Calculated properties

Task: estimate the EV93 result for Li2YScSeS3 (Pm, no. 6).
Answer: average ε∞ 6.114 and mean long-wavelength refractive index 2.473

Q: What does SG4 give for Cs2LaBiTe4 (P2/m)?
A: The average ε∞ is 8.062 and the mean long-wavelength refractive index is 2.839.

Task: estimate the GGA-PBEsol result for ZnSnS3 (R-3, no. 148) (remark: doubtful).
Answer: average ε∞ 8.017 and mean long-wavelength refractive index 2.832

Task: estimate the GGA-PBEsol result for MgBi4O8 (P-1, no. 2) (remark: doubtful).
Answer: average ε∞ 8.047 and mean long-wavelength refractive index 2.837

Task: estimate the GGA-PBEsol result for Al3PAsSb (C2221, no. 20) (remark: doubtful).
Answer: average ε∞ 10.22, isotropic average of the lattice thermal conductivity tensor at 300 K 24.95 W/m·K, κl,avg (300 K, no isotope scattering) 25.24 W/m·K and mean long-wavelength refractive index 3.198

Q: What does GGA-PBEsol give for InGa5AlP7 (R3m, no. 160) (remark: doubtful)?
A: The average ε∞ is 10.40, the isotropic average of the lattice thermal conductivity tensor at 300 K is 34.85 W/m·K, the lattice thermal conductivity perpendicular to the c axis at 300 K is 41.45 W/m·K, the lattice thermal conductivity parallel to c (300 K) is 21.66 W/m·K, the κl,avg (300 K, no isotope scattering) is 36.45 W/m·K and the mean long-wavelength refractive index is 3.225.

Q: What does GGA-PBEsol give for B2CSe (I-42d, no. 122) (remark: doubtful)?
A: The average ε∞ is 8.850, the isotropic average of the lattice thermal conductivity tensor at 300 K is 73.64 W/m·K, the lattice thermal conductivity perpendicular to the c axis at 300 K is 70.17 W/m·K, the lattice thermal conductivity parallel to c (300 K) is 80.58 W/m·K, the κl,avg (300 K, no isotope scattering) is 85.64 W/m·K and the mean long-wavelength refractive index is 2.975.

Q: What does GGA-PBEsol give for LiTiIrSn (F-43m, no. 216) (remark: doubtful)?
A: The average ε∞ is 19.62 and the mean long-wavelength refractive index is 4.429.